When the first saddle point along the B–O bond-breaking path for B(OH)2-OB(OH)2 (B2O3 cluster model) + F⁻ in water (3 further explicit waters, etchant at 1 mol/L, associative path; at this point: B-F forms) is calculated with B3LYP-D4/C-PCM, the B-O distance (bond to the leaving group) is 1.413 Å, the magnitude of the imaginary frequency is 243 cm-1, the B-F distance (forming bond) is 1.937 Å and the angle between the forming bond and the bond to the leaving group is 99 degrees.
We ran B3LYP-D4/C-PCM on the intermediate in the aqueous cleavage of the B-O bond of [B(OH)3-OH]⁻ by H2O2 (keeping its O-O bond) (3 further explicit waters, etchant at 1 mol/L, dissociative path; at this point: with the bond broken and nothing in its place) and found that its B-O distance (bond to the leaving group) is 5.149 Å.
We ran B3LYP-D4/C-PCM on the first transition state in the aqueous cleavage of the B-O bond of B(OH)2-OSi(OH)3 (a cluster model of borosilicate glass) by HF (3 further explicit waters, etchant at 1 mol/L, associative path; at this point: B-F forms and H transfer) and found that its B-O distance (bond to the leaving group) is 1.394 Å, its magnitude of the imaginary frequency is 355 cm-1, its B-F distance (forming bond) is 1.950 Å and its angle between the forming bond and the bond to the leaving group is 99 degrees.
We ran B3LYP-D4/C-PCM on the first transition state in the aqueous cleavage of the B-O bond of B(OH)2-OSi(OH)3 (a cluster model of borosilicate glass) by HF2⁻ with NH4⁺ (3 further explicit waters, etchant at 1 mol/L, its parts already together, associative path; at this point: B-F forms) and found that its B-O distance (bond to the leaving group) is 1.391 Å, its magnitude of the imaginary frequency is 252 cm-1, its B-F distance (forming bond) is 1.952 Å and its angle between the forming bond and the bond to the leaving group is 100 degrees.
We ran B3LYP-D4/C-PCM on the second intermediate in the aqueous cleavage of the B-O bond of B(OH)2-OSi(OH)3 (a cluster model of borosilicate glass) by HF with acetic acid (3 further explicit waters, etchant at 1 mol/L, its parts already together, associative path; at this point: adduct) and found that its B-O distance (bond to the leaving group) is 1.419 Å, its B-F distance (new bond) is 1.414 Å and its angle between the new bond and the bond to the leaving group is 112 degrees.
When the second intermediate in the aqueous cleavage of the B-O bond of B(OH)2-OSi(OH)3 (a cluster model of borosilicate glass) by HF with HCl (3 further explicit waters, etchant at 1 mol/L, its parts already together, associative path; at this point: adduct) is calculated with B3LYP-D4/C-PCM, the B-O distance (bond to the leaving group) is 1.626 Å, the B-F distance (new bond) is 1.401 Å and the angle between the new bond and the bond to the leaving group is 102 degrees.
When the reactant complex of the gas-phase ligand exchange Co(acac)2 + BH3 → CoH(acac) + BH2OC(CH3)(CHC(CH3)(O)) (quartet; acac: acetylacetonate) is calculated with ωB97X-D3(BJ), the B-O distance (bond that the reaction forms) is 1.60 Å and the B-O Mayer bond order (bond that the reaction forms) is 0.46.
When the second transition state in the aqueous cleavage of the B-O bond of B(OH)2-OSi(OH)3 (a cluster model of borosilicate glass) by acid hydrolysis with H3O⁺ (no further explicit waters, etchant at 1 mol/L, associative path; at this point: B-O breaks) is calculated with B3LYP-D4/C-PCM, the B-O distance (bond to the leaving group) is 1.797 Å and the magnitude of the imaginary frequency is 104 cm-1.
When the first transition state in the aqueous cleavage of the B-O bond of B(OH)2-OSi(OH)3 (a cluster model of borosilicate glass) by water (helped by ethylenediamine) (3 further explicit waters, etchant at 1 mol/L, associative path; at this point: B-O forms) is calculated with B3LYP-D4/C-PCM, the B-O distance (bond to the leaving group) is 1.396 Å, the magnitude of the imaginary frequency is 235 cm-1, the B-O distance (forming bond) is 1.962 Å and the angle between the forming bond and the bond to the leaving group is 103 degrees.